r2SCAN+U gives sodium cuprate(III) (R3̄m) a shear modulus G of 79 GPa and a Young's modulus of 197 GPa. r2SCAN+U predicts that Mg₆Mo₂O₉ (P3̄1m) has a shear modulus G of 116 GPa and a Young's modulus of 279 GPa. r2SCAN+rVV10 gives BaPbSn (P2/m) a shear modulus G of 20 GPa and a Young's modulus of 51 GPa. r²SCAN gives LiCuMn3Se4 (P-42m) a shear modulus G of 16 GPa and a Young's modulus of 44 GPa. r2SCAN+rVV10 predicts that cadmium(II) bromide (Pa3̄) has a shear modulus G of 16 GPa and a Young's modulus of 42 GPa. r2SCAN+U predicts that SrAcFeReO6 (P4/mmm) has a shear modulus G of 86 GPa and a Young's modulus of 222 GPa. r²SCAN gives MgZrN₂ (I4₁/amd) a shear modulus G of 143 GPa and a Young's modulus of 345 GPa. r²SCAN predicts that Zn₄O₂NF (I4̄) has a shear modulus G of 35 GPa and a Young's modulus of 97 GPa. r²SCAN predicts that NaMnCuAsTe (P3m1) has a shear modulus G of 17 GPa and a Young's modulus of 45 GPa. r²SCAN gives Ni2Pd4CuAu (P4/mmm) a shear modulus G of 53 GPa and a Young's modulus of 146 GPa. r²SCAN predicts that ZnBe₂Si₃N₆ (Pm) has a shear modulus G of 156 GPa and a Young's modulus of 382 GPa. r²SCAN predicts that lithium tetrahydroborate (P4₂/n) has a shear modulus G of 7 GPa and a Young's modulus of 19 GPa.